Simulation summary

Q: What does HSE12s give for Ti2SiC (space group R3m)?
A: The D(E) averaged from about 0.2 eV below to about 0.2 eV above EF is 0.338 states/eV per atom and the ⟨vF⟩ is 5.955 10⁵ m/s.

Q: What does MN15 give for CsRbLi4BiSb (space group No. 25) (at a pressure of 4 GPa)?
A: The calculated bandgap is 2.25 eV.

Task: estimate the HSE06 result for K3LuBrCl5 (space group P1) (on the lattice of Rb3LuBrCl5).
Answer: calculated minimum direct band gap 5.914 eV

Q: What does r²SCAN give for WGeSi (space group No. 15)?
A: The volume is 14.2 Å³/atom.

Task: estimate the PBEsol result for TiTaPtAl5 (space group No. 25).
Answer: θD from the mean sound velocity 448.2 K

Task: estimate the r²SCAN result for Ca3Al2GaSi2TaO14 (space group No. 5).
Answer: conduction-band effective mass 1.35 mₑ

Task: estimate the AM05 result for NaLiAg2HfS4 (space group No. 111).
Answer: formation energy -0.92 eV per atom

Q: What does HSE12s give for Mo3Cu2 (space group No. 139)?
A: The volume is 14.1 Å³/atom.

Q: What does HISS+SOC give for Zr4FeCo (space group No. 97)?
A: The calculated bandgap is 0.00 eV.

Task: estimate the HSEsol+SOC result for Y4HfZrN6 (space group No. 12).
Answer: calculated bandgap 0.00 eV

Q: What does PET-OMAD-S (machine-learned potential) give for In3S2 (space group No. 12)?
A: The volume is 23.7 Å³/atom.

Task: estimate the HSE06 result for SrB2C2 (space group No. 140).
Answer: calculated minimum direct band gap 1.409 eV